Simulation summary

compound  symmetry  theory  remark  ΔE_mix vs. Fm-3m Li2Te and Fm-3m Na2Te [meV/atom]
cubic Na7LiTe4  P-43m  hybrid DFT (HSE06)  doubtful: it includes the strain energy of another functional's geometry  15.82